Formula	Space group	Method	Result
Li$_{3}$Mg$_{2}$MoO$_{6}$	C2/m	r²SCAN+U	Mo 4d PDOS per atom integrated over occupied states 3.5; mean energy of the filled molybdenum 4d states measured from the valence band edge -4.92 eV; O 2p PDOS per atom integrated over occupied states 5.2; mean energy of the filled oxygen 2p states measured from the valence band edge -3.44 eV
LaIr$_{6}$Ge$_{3}$Si	P$\bar{6}$m2	r²SCAN	Ge 4s PDOS per atom integrated over occupied states 1.3; centroid of the occupied Ge 4s PDOS (E$_{F}$ = 0) -9.74 eV; Ge 4p PDOS per atom integrated over occupied states 2.8; centroid of the occupied Ge 4p PDOS (E$_{F}$ = 0) -4.57 eV; Si 3p PDOS per atom integrated over occupied states 2.7; centroid of the occupied Si 3p PDOS (E$_{F}$ = 0) -5.66 eV
Tl$_{6}$TeI$_{2}$Cl$_{2}$	C2/m	r²SCAN+rVV10	Tl 6s PDOS per atom integrated over occupied states 1.9; mean energy of the filled thallium 6s states measured from the valence band edge -4.60 eV; Tl 6p PDOS per atom integrated over occupied states 1.0; Te 5s PDOS per atom integrated over occupied states 1.7; mean energy of the filled tellurium 5s states measured from the valence band edge -9.99 eV; Te 5p PDOS per atom integrated over occupied states 4.4
BaSr3Ca2	Cmcm	r²SCAN	Ba 5p PDOS per atom integrated over occupied states 6.0; mean energy of the filled barium 5p states measured from the valence band edge -14.61 eV
ScHfRhGa	P4mm	r²SCAN	Ga 4s PDOS per atom integrated over occupied states 1.2; centroid of the occupied Ga 4s PDOS (E$_{F}$ = 0) -7.03 eV; Ga 4p PDOS per atom integrated over occupied states 2.4; centroid of the occupied Ga 4p PDOS (E$_{F}$ = 0) -3.02 eV
Ca3AgAu2	P4/mmm	r²SCAN	Ag 4d PDOS per atom integrated over occupied states 9.9; centroid of the occupied Ag 4d PDOS (E$_{F}$ = 0) -5.06 eV; Au 5d PDOS per atom integrated over occupied states 9.8; centroid of the occupied Au 5d PDOS (E$_{F}$ = 0) -4.75 eV
LaFe$_{2}$Ni$_{3}$	P6/mmm	r²SCAN	Ni 3d PDOS per atom integrated over occupied states 8.8; centroid of the occupied Ni 3d PDOS (E$_{F}$ = 0) -2.36 eV
Y$_{3}$InO	P1	r²SCAN+rVV10	Y 4d PDOS per atom integrated over occupied states 1.8; centroid of the occupied Y 4d PDOS (E$_{F}$ = 0) -1.99 eV; In 5s PDOS per atom integrated over occupied states 1.2; centroid of the occupied In 5s PDOS (E$_{F}$ = 0) -5.75 eV; In 5p PDOS per atom integrated over occupied states 2.6; centroid of the occupied In 5p PDOS (E$_{F}$ = 0) -1.76 eV
CePt$_{2}$B	P6$_{2}$22	r²SCAN	Ce 5d PDOS per atom integrated over occupied states 2.1; centroid of the occupied Ce 5d PDOS (E$_{F}$ = 0) -3.42 eV; Ce 4f PDOS per atom integrated over occupied states 1.2; centroid of the occupied Ce 4f PDOS (E$_{F}$ = 0) -0.58 eV; Pt 5d PDOS per atom integrated over occupied states 8.8; centroid of the occupied Pt 5d PDOS (E$_{F}$ = 0) -3.97 eV
BaNi$_{2}$Ge$_{2}$	I4/mmm	r²SCAN	Ge 4p PDOS per atom integrated over occupied states 3.3; centroid of the occupied Ge 4p PDOS (E$_{F}$ = 0) -2.97 eV
KAgMnI$_{4}$	I$\bar{4}$	r²SCAN+U+rVV10	I 5p PDOS per atom integrated over occupied states 5.6; mean energy of the filled iodine 5p states measured from the valence band edge -1.78 eV
potassium trifluorochromate(II)	C2/m	r²SCAN+U	K 3p PDOS per atom integrated over occupied states 6.0; mean energy of the filled potassium 3p states measured from the valence band edge -14.41 eV; Cr 3d PDOS per atom integrated over occupied states 4.3; mean energy of the filled chromium 3d states measured from the valence band edge -1.91 eV; F 2p PDOS per atom integrated over occupied states 5.7; mean energy of the filled fluorine 2p states measured from the valence band edge -6.22 eV
cerium(III) oxychloride	P4/nmm	r²SCAN+U	Ce 5d PDOS per atom integrated over occupied states 1.2; mean energy of the filled cerium 5d states measured from the valence band edge -4.69 eV; Ce 4f PDOS per atom integrated over occupied states 1.2; mean energy of the filled cerium 4f states measured from the valence band edge -0.48 eV; O 2p PDOS per atom integrated over occupied states 4.7; mean energy of the filled oxygen 2p states measured from the valence band edge -3.94 eV
KPbSnBr6	P-31c	r²SCAN+rVV10	K 3p PDOS per atom integrated over occupied states 6.0; mean energy of the filled potassium 3p states measured from the valence band edge -13.29 eV; Pb 6s PDOS per atom integrated over occupied states 2.0; mean energy of the filled lead 6s states measured from the valence band edge -7.30 eV; Pb 6p PDOS per atom integrated over occupied states 1.3; Sn 5s PDOS per atom integrated over occupied states 1.6
ordered Sr$_{0.5}$Ca$_{1.5}$PbTe$_{3}$	C2/m	r²SCAN+rVV10	Pb 6s PDOS per atom integrated over occupied states 2.0; mean energy of the filled lead 6s states measured from the valence band edge -7.12 eV; Pb 6p PDOS per atom integrated over occupied states 1.7; Te 5s PDOS per atom integrated over occupied states 1.8; mean energy of the filled tellurium 5s states measured from the valence band edge -10.11 eV; Te 5p PDOS per atom integrated over occupied states 5.1
Sr4ZnIr3O12	P-1	r²SCAN	Zn 3d PDOS per atom integrated over occupied states 9.9; centroid of the occupied Zn 3d PDOS (E$_{F}$ = 0) -5.49 eV; Ir 5d PDOS per atom integrated over occupied states 6.5; centroid of the occupied Ir 5d PDOS (E$_{F}$ = 0) -4.28 eV; O 2p PDOS per atom integrated over occupied states 5.1; centroid of the occupied O 2p PDOS (E$_{F}$ = 0) -3.80 eV
Pt$_{5}$PbSi	P4/mmm	r²SCAN	Pt 5d PDOS per atom integrated over occupied states 9.1; centroid of the occupied Pt 5d PDOS (E$_{F}$ = 0) -3.41 eV; Pb 6s PDOS per atom integrated over occupied states 1.6; centroid of the occupied Pb 6s PDOS (E$_{F}$ = 0) -9.06 eV; Pb 6p PDOS per atom integrated over occupied states 2.4; centroid of the occupied Pb 6p PDOS (E$_{F}$ = 0) -4.86 eV
Ir$_{2}$CoGa	P4/mmm	r²SCAN	Ga 4p PDOS per atom integrated over occupied states 2.3; centroid of the occupied Ga 4p PDOS (E$_{F}$ = 0) -5.17 eV
Ca$_{5}$P$_{3}$	Pnma	r²SCAN+rVV10	P 3p PDOS per atom integrated over occupied states 4.9; mean energy of the filled phosphorus 3p states measured from the valence band edge -2.39 eV
ScInCrF6	C2	r²SCAN+U	Sc 3d PDOS per atom integrated over occupied states 1.0; mean energy of the filled scandium 3d states measured from the valence band edge -6.35 eV; In 5s PDOS per atom integrated over occupied states 1.9; mean energy of the filled indium 5s states measured from the valence band edge -2.22 eV; In 5p PDOS per atom integrated over occupied states 0.3; mean energy of the filled indium 5p states measured from the valence band edge -5.68 eV
La$_{3}$Ag$_{4}$In$_{2}$	C2/m	r²SCAN	In 5s PDOS per atom integrated over occupied states 1.3; centroid of the occupied In 5s PDOS (E$_{F}$ = 0) -5.62 eV; In 5p PDOS per atom integrated over occupied states 2.4; centroid of the occupied In 5p PDOS (E$_{F}$ = 0) -1.74 eV
Ti$_{4}$In$_{2}$CN	P$\bar{3}$m1	r²SCAN	Ti 3d PDOS per atom integrated over occupied states 2.8; centroid of the occupied Ti 3d PDOS (E$_{F}$ = 0) -2.44 eV; In 5s PDOS per atom integrated over occupied states 1.2; centroid of the occupied In 5s PDOS (E$_{F}$ = 0) -5.77 eV; In 5p PDOS per atom integrated over occupied states 2.3; centroid of the occupied In 5p PDOS (E$_{F}$ = 0) -3.09 eV
C$_{11}$H$_{14}$Cl$_{3}$NO$_{3}$	P2$_{1}$	r²SCAN+rVV10	N 2p PDOS per atom integrated over occupied states 4.0; mean energy of the filled nitrogen 2p states measured from the valence band edge -6.60 eV; Cl 3p PDOS per atom integrated over occupied states 5.0; mean energy of the filled chlorine 3p states measured from the valence band edge -2.53 eV
La$_{2}$IrPt$_{3}$Ge$_{4}$	P$\bar{4}$m2	r²SCAN	Pt 5d PDOS per atom integrated over occupied states 8.9; centroid of the occupied Pt 5d PDOS (E$_{F}$ = 0) -4.14 eV; Ge 4s PDOS per atom integrated over occupied states 1.4; centroid of the occupied Ge 4s PDOS (E$_{F}$ = 0) -9.31 eV; Ge 4p PDOS per atom integrated over occupied states 2.8; centroid of the occupied Ge 4p PDOS (E$_{F}$ = 0) -3.94 eV